Calculated properties

At the LDA on r²SCAN+rVV10 geometries level, an orthorhombic (Pca2_1) Hf0.5Zr0.5O2(001) ferroelectric capacitor with Mo(110) electrodes at zero bias (8 cation planes thick, ordered alloy, bcc Mo strained to fit the film, abrupt single-domain model, polarization counted from cubic fluorite, with Y in place of all the outermost cations and 1/2 O removed for each outermost cation at its top interface) (remark: not checked against measurements) shows a difference between the polarities in the two interfaces' mean electron barrier (polarized up minus down) of -0.92 eV and an energy difference between the polarities (polarized up minus down) of -0.77 J/m². At the RPBE on r²SCAN+rVV10 geometries level, an orthorhombic (Pca2_1) Hf0.5Zr0.5O2(111) ferroelectric capacitor with Ru(0001) electrodes at zero bias (6 cation planes thick, ordered alloy, hcp Ru strained to fit the film, abrupt single-domain model, polarization counted from cubic fluorite, with 1/2 O added and 1/2 H added for each outermost cation at its top interface) (remark: not checked against measurements) shows a difference between the polarities in the two interfaces' mean electron barrier (polarized up minus down) of 0.10 eV and an energy difference between the polarities (polarized up minus down) of -0.25 J/m².